First-principles data

crystal & symmetry & case & theory & result \\
\hline
ZrN & P63/mmc & +1.6% biaxial strain in the (0001) plane, other dimensions held & PET-OMAD-S (machine-learned potential) & lowest optical phonon at the zone centre (negative if imaginary) 162.7 cm⁻¹ \\
tetragonal PbTiO3 & - & lattice fixed to that of BaTiO3 & DFT (PBEsol) & lowest optical phonon at the zone centre (negative if imaginary) 43.73 cm⁻¹ \\
CdHgS2 & P-4m2 & - & DFT (PBEsol) & lowest optical phonon at the zone centre (negative if imaginary) 35.24 cm⁻¹ \\
tetragonal ordered In0.5Ga0.5Se & P4/mmm, #123 & - & DFT-LDA & lowest optical phonon at the zone centre (negative if imaginary) 51.97 cm⁻¹ \\
TaNbN2 & Imm2 & - & r2SCAN meta-GGA & lowest optical phonon at the zone centre (negative if imaginary) 194.2 cm⁻¹ \\
InGa2Al3N6 & P3m1 & - & r2SCAN meta-GGA & lowest optical phonon at the zone centre (negative if imaginary) 69.99 cm⁻¹; mean electronic relative permittivity 5.067; long-wavelength refractive index (mean over directions) 2.251 \\
SnGe & P63mc & +2.4% biaxial strain in the (11-20) plane, other dimensions held & GFN1-xTB (tight binding) & lowest optical phonon at the zone centre (negative if imaginary) 36.78 cm⁻¹ \\
Hg2SeTe & R3m & - & r2SCAN meta-GGA & lowest optical phonon at the zone centre (negative if imaginary) 17.17 cm⁻¹ \\